First-principles data

When V$_{4}$Nb$_{3}$ (I4/mmm, tetragonal) is calculated with DFT-HSE06, the calculated bandgap energy is 0.0 eV.

When Ga$_{2}$Se$_{2}$S (Cm, monoclinic) is calculated with DFT-PBEsol (remark: doubtful), the reciprocal of the direction-averaged inverse hole effective mass is 0.760 m_0.